Crystal; System; Theory; Distance between the Cu-Zn neighbours that the load stretches most (at the highest stress) [Å]; Radius of the largest void, to the nearest nucleus (at the highest stress) [Å]; Largest lateral slip between neighbouring atoms (at the highest stress) [Å]
substitutional zinc impurity at the Σ5 (210)[001] symmetric tilt grain boundary in face-centered cubic copper; GB area per Zn atom 0.14 nm², pulled perpendicular to the GB at 0 K with Poisson contraction suppressed, GBs spaced 12 Å apart in a 30-site bicrystal of minimum transverse size 3.6 Å, strain referred to the length L0 of the pure bicrystal; r2SCAN; 3.43; 2.3; 0.1